HSE06 predicts that CsMn(PO₄)₂ (space group #12) has a computed energy gap of 0.29 eV.
r2SCAN gives BaGa₄Ge₃ (space group #123) a shortest Ga–Ga distance of 2.55 Å, a shortest Ge–Ge distance of 2.58 Å, a NN Ga–Ge separation of 2.68 Å and a NN Ba–Ga separation of 3.41 Å.
r²SCAN+rVV10 shifted to the HSE06 gap gives RaDyAgS3 (space group C2/m) a static refractive index n(0) of 2.42, a high-frequency dielectric constant of 5.84, an index of refraction at 589 nm of 2.58, a long-wavelength refractive-index anisotropy of 0.025, an optical birefringence at 589 nm of 0.082 and a direct absorption edge (α = 1 μm⁻¹) of 2.65 eV.
r2SCAN predicts that La₂Ni₃ZnSi₄ (space group #115) has an ε″ (interband, 3 eV) of 13 and an ε″ (interband, 5 eV) of 12.
r²SCAN+rVV10 gives La₂ZnS₄ (space group #62) a NN Zn–S separation of 2.29 Å and a NN La–S separation of 2.85 Å.
r²SCAN+rVV10 gives Cs2LiHfSb2 (space group Ibam) a 5p orbital population per Sb atom (occupied states) of 4.3 and an antimony 5p band centre (filled states only, valence band top at zero) of -2.25 eV.
r²SCAN+rVV10 predicts that Ni₂PdTe₃ (space group #11) has an average QTAIM atomic volume of Ni of 12.4 Å^3, an average QTAIM atomic volume of Pd of 16.9 Å^3 and an average QTAIM atomic volume of Te of 28.7 Å^3.
r2SCAN predicts that InSn (space group #65) has a mean net atomic charge of In from Bader analysis of 0.11 e and a mean net atomic charge of Sn from Bader analysis of -0.11 e.
r²SCAN+rVV10 shifted to the HSE06 gap gives Cs2LiScCl6 (space group Fm-3m) a static refractive index n(0) of 1.76, a high-frequency dielectric constant of 3.09, an index of refraction at 589 nm of 1.79, an Abbe value of 38, a direct absorption edge (α = 1 μm⁻¹) of 5.49 eV and a computed absorption threshold measured from the band-gap energy of 0.11 eV.
r2SCAN gives Ca2Pt2InGa3 (space group Cm) an electronic DOS at the Fermi energy of 0.40 per eV per atom.
r2SCAN gives SrPd4Sn4 (space group I4/m) a 4d orbital population per Pd atom (occupied states) of 9.4, a mean energy of the filled palladium 4d states measured from the Fermi level of -3.77 eV, a 5s orbital population per Sn atom (occupied states) of 1.4, a mean energy of the filled tin 5s states measured from the Fermi level of -8.06 eV, a 5p orbital population per Sn atom (occupied states) of 2.8 and a mean energy of the filled tin 5p states measured from the Fermi level of -3.58 eV.
r²SCAN+U predicts that AcAlNpO₆ (space group #149) has a saturation magnetic polarisation Js of 0.089 T.